With B2GP-PLYP-D3(BJ)//ωB97X-D3(BJ), we obtain for gaseous CrBr2 (name: chromium dibromide) (remark: not checked against measurements; spin-contaminated) an adiabatic ionization potential of 9.26 eV.
Calculations on gaseous MoCp(CO)2 (name: dicarbonyl(cyclopentadienyl)molybdenum) with r2SCAN-D4//ωB97X-D3(BJ) (remark: a ground state's spin is unsure) yield an adiabatic ionization potential of 7.02 eV.
With ωB97M-V//ωB97X-D3(BJ), we obtain for gaseous AsCl(NEt2) (name: chloro(diethylamido)arsenic) (remark: not checked against measurements) an adiabatic ionization potential of 6.65 eV.
With CCSD(T)//ωB97X-D3(BJ), we obtain for gaseous CCl4 (name: carbon tetrachloride) (remark: not checked against measurements) an adiabatic ionisation potential (AIP) for forming the cation as weakly bound fragments of 10.80 eV and an adiabatic electron affinity (anion optimises to a greatly stretched structure) of 1.02 eV.